Simulation summary

B11 TiAg in P4/nmm, +1.5% biaxial strain in the (001) plane by PW91 (remark: doubtful) -> average v_F 2.903 10⁵ m/s
rocksalt tin carbide by PBEsol -> density of states N(E) averaged over approximately E_F ± 0.2 eV 0.423 states/eV per atom, average v_F 6.610 10⁵ m/s, Voigt–Reuss–Hill shear modulus 105.7 GPa, aggregate Young's modulus Y (VRH) 255.8 GPa, stiffness matrix element C11 264.0 GPa, stiffness matrix element C12 88.28 GPa